Computed values

[r2SCAN+rVV10 shifted to the HSE06 gap] CsKB2Br8 (space group P-3): n_∞ = 1.76, electronic contribution to the dielectric constant = 3.11, refractive index at 589 nm = 1.79, optical birefringence (λ → ∞) = 0.015, refractive-index anisotropy at 589 nm = 0.016, Abbe number = 39
[r2SCAN+rVV10 shifted to the HSE06 gap] Rb2KHg2Cl7 (space group I4/mmm): n_∞ = 1.83, electronic contribution to the dielectric constant = 3.34, refractive index at 589 nm = 1.90, optical birefringence (λ → ∞) = 0.002, refractive-index anisotropy at 589 nm = 0.009, direct optical absorption onset E_onset at 1 μm⁻¹ = 3.01 eV
[r2SCAN shifted to the HSE06 gap + SOC] Na6PbI8 (space group Fm-3m): n_∞ = 2.01, electronic contribution to the dielectric constant = 4.03, refractive index at 589 nm = 2.11, Abbe number = 12, direct optical absorption onset E_onset at 1 μm⁻¹ = 3.52 eV, calculated offset of the absorption onset above the band gap = 0.29 eV
[r2SCAN shifted to the HSE06 gap] Ca2RhH5 (space group I4mm): n_∞ = 2.49, electronic contribution to the dielectric constant = 6.19, refractive index at 589 nm = 2.75, optical birefringence (λ → ∞) = 0.390, refractive-index anisotropy at 589 nm = 0.107, direct optical absorption onset E_onset at 1 μm⁻¹ = 1.45 eV
[r2SCAN+rVV10 shifted to the HSE06 gap] FrPrSe4 (space group P4/nbm): n_∞ = 2.53, electronic contribution to the dielectric constant = 6.38, refractive index at 589 nm = 2.80, optical birefringence (λ → ∞) = 0.396, refractive-index anisotropy at 589 nm = 0.551, direct optical absorption onset E_onset at 1 μm⁻¹ = 2.29 eV
[r2SCAN+U+rVV10 shifted to the HSE06 gap] Tl2Co3Br8 (space group C2/m): n_∞ = 2.04, electronic contribution to the dielectric constant = 4.14, refractive index at 589 nm = 2.11, optical birefringence (λ → ∞) = 0.077, refractive-index anisotropy at 589 nm = 0.094, Abbe number = 18
[r2SCAN shifted to the HSE06 gap] ZnB3O4(OH)3 (space group P21/c): n_∞ = 1.58, electronic contribution to the dielectric constant = 2.50, refractive index at 589 nm = 1.59, optical birefringence (λ → ∞) = 0.027, refractive-index anisotropy at 589 nm = 0.027, Abbe number = 87
[r2SCAN+rVV10 shifted to the HSE06 gap] YInSnBr6 (space group P312): n_∞ = 2.10, electronic contribution to the dielectric constant = 4.39, refractive index at 589 nm = 2.21, optical birefringence (λ → ∞) = 0.050, refractive-index anisotropy at 589 nm = 0.059, Abbe number = 12